Computed values

S2As2O9 (P2_1/c), pressure: 0.5 GPa / r2SCAN+D3(BJ) (remark: doubtful: the result may have an error that comes from the set-up or the analysis) / me*: 1.69 m_e
wolframite-type gallium tantalate / GGA-PBEsol / me*: 0.91 m_e
AgCdSbS4 (I-4), keeping the AgCdPS4 lattice / EV93 / me*: 0.41 m_e
VS2H (R3m) / LDA / me*: 0.82 m_e
Al3As2Sb (P31m) / SOGGA11 / me*: 0.13 m_e
Cd2ZnC10N4O8H14Cl4 (P-1) / r²SCAN (remark: doubtful) / me*: 6.54 m_e
AuInGeSe2S2 (C2), uniaxial strain ε = -0.8% along [100] / r²SCAN / me*: 0.16 m_e
GeHfO3 (Pm-3m), pressure: 3 GPa / MS-PBEl / me*: 0.28 m_e
Sr2TeBr2 (R-3m) / SCAN+rVV10 / me*: 0.58 m_e
Cs2CuAuCl2Br4 (I4/mmm), uniaxial strain ε = -2% along [100] / TASK / me*: 0.36 m_e
GaAl4PAs4 (R3m), on the lattice of InAl4PAs4 / GGA-PBEsol / me*: 0.09 m_e
MgZn5Se6 (R32) / r²SCAN / me*: 0.16 m_e
KAu2P (I-42d), +0.75% equibiaxial strain in (001) / GGA-PBEsol / me*: 0.12 m_e
Ti3Si4C7 (R3m), +1.6% equibiaxial strain in (0001) / GGA-PBEsol (remark: doubtful) / me*: 0.83 m_e
boron nitride (P-6m2), uniaxial strain ε = +1% along [1-100] / rev-vdW-DF2 (remark: doubtful) / me*: 0.79 m_e
Ge3Si3N8 (R3) / r²SCAN / me*: 0.36 m_e
NaAuCl4 (C2/c) / GGA-PBEsol / me*: 1.47 m_e
SnGeS2Se2 (Cm), +1% equibiaxial strain in (100) / AK13 (remark: doubtful) / me*: 0.60 m_e
W2Mo2Se3Te5 (P3m1) / optB88-vdW (remark: doubtful) / me*: 0.90 m_e
ZrMoWO8 (Cm), uniaxial strain ε = +1.5% along [010] / GGA-PBEsol / me*: 0.83 m_e
BaPb2Hf3O9 (Cmmm) / GGA-PBEsol / me*: 0.55 m_e
carbonyl sulfide (R3m), pressure: 3 GPa / r2SCAN+rVV10 / me*: 1.36 m_e
aluminium monoxide (Imm2), -1% equibiaxial strain in (010) / TASK (remark: doubtful) / me*: 0.61 m_e
K2CAs2 (C2/m) / optB88-vdW / me*: 1.17 m_e
pyrite-type GeN2 (Pa-3), +1% biaxial strain in the (001) plane, other dimensions held / GGA-PBEsol / me*: 0.50 m_e
Ga4C2SSe (I-4) / HSE / me*: 0.31 m_e
La2CCl2 (P-3m1) / HISS / me*: 0.53 m_e
Mg2Cd3Se3Te2 (R3m), -4.5% biaxial strain in (10-10), no Poisson relaxation / GGA-PBEsol (remark: doubtful: the gap is so narrow that the bands may be inverted) / me*: 0.09 m_e
K8NaLi3P4 (Imm2) / r²SCAN / me*: 0.22 m_e
LiAlC4N4 (P-43m) / HSE / me*: 1.80 m_e
BaCaPb (P4/nmm) / GGA-PBEsol (remark: doubtful: the gap is so narrow that the bands may be inverted) / me*: 0.09 m_e
CI3F3Ge (C2/m) / r2SCAN+D3(BJ)-ATM / me*: 1.17 m_e